compound  space group  case  observed  theory  theoretical energy gap [eV]
trigonal VSnS4  P-3m1  -1% uniaxial strain parallel to [1-100]  -  DFT (LDA)  0.0
La2SbF2Cl  P4mm  -  -  rVV10  0.2
orthorhombic ordered W0.75Mo0.25O3  Amm2  +2.4% uniaxial strain parallel to [010]  -  MS2  0.5
palmierite-type Sr3P2O8  -  -  -  PBE0  8.3
trigonal CoPt3Al6  P3m1  +2.4% biaxial strain in (0001), no Poisson relaxation  -  DFT-PBEsol  0.0
orthorhombic ordered Cu2S0.5Se0.5  Amm2  -  -  DFT-r2SCAN  0.0
orthorhombic Ta3Al5  Pmmm  -1.2% (010) biaxial strain  -  DFT-r2SCAN  0.0
monoclinic Sn2HfGeAs4  Cm  -  -  DFT-r2SCAN  0.5
monoclinic Pb3Ti2SnO9  Cm  -  -  DFT-PBEsol  2.2
TiSi3O8  P-4m2  Pmm2 order  -  DFT-HSE06  6.0
SiGe  R3m  +1% biaxial strain in the (11-20) plane  Si0.5Ge0.5 (alloy, amorphous): optical gap 1.43 eV (film, hydrogenated a-Si,Ge:H, about 50 at.% Ge, magnetron sputtered, Tauc plot)  DFT-HSE06  1.0
monoclinic ordered YSc0.5In0.5N2  Cm  -2% (001) biaxial strain  -  DFT-PBE  1.0
hexagonal SnNbS2Se2  P-6m2  P = 1.5 GPa  -  PBE+D3(BJ)  0.0
orthorhombic WTiO4  Cmmm  -  -  DFT-HSE06  0.0
monoclinic BaNCOCl  P2_1/m  -  -  DFT-PBE  5.4
bcc Fe  Im-3m  -  band gap 0 eV (a metal, no gap)  r2SCAN+rVV10  0.0
monoclinic ordered InAs0.625Sb0.375  Pm  -  -  r2SCAN+rVV10  0.0
trigonal ordered In0.5Ga0.5P0.5Sb0.5  P3m1  -1% (0001) biaxial strain  -  DFT-PBE  0.0
TaW5N6  Pm  -0.8% biaxial strain in the (001) plane  -  DFT-PBE  0.0
CuAlI3Br  Cm  -  -  DFT-r2SCAN  0.9
cubic PbRuO3  Pm-3m  -  -  PW91  0.0
monoclinic Pt2PdRuGe2Si2  Pm  -  -  DFT-PBE  0.0
Si  -  freestanding sheet  -  HSEsol  0.0
trigonal B2NP  P3m1  -1% (11-20) biaxial strain  -  DFT-PBE  0.3
rhombohedral Si2CGe  R3m  -0.5% (0001) biaxial strain  -  DFT-PBE  0.0
orthorhombic ordered Sc0.5In0.25Al0.25N  Pmmm  P = 10 GPa  -  DFT-PBEsol  0.8
tetragonal VWO5  I4mm  in the ZrWO5 lattice  -  DFT-PBEsol  0.0
GeSiO4  Cmmm  +3% biaxial strain in the (001) plane  -  GW (G₀W₀@PBE)  5.1
rhombohedral ordered Na0.5Li0.5NbO3  R3  -  -  HSE06@PBE  6.0
trigonal Zn6S5Se  P3m1  -1% (0001) biaxial strain  -  DFT-PBEsol  1.5
SnTe  P63/mmc  started as wurtzite  SnTe (Fm-3m): band gap 0.18 eV  DFT-HSE06  0.8
HfSiO4  P2  +3% shear strain between [001] and [010]  unstrained HfSiO4 (amorphous): band gap 6.0 eV  HSE06@PBE  6.5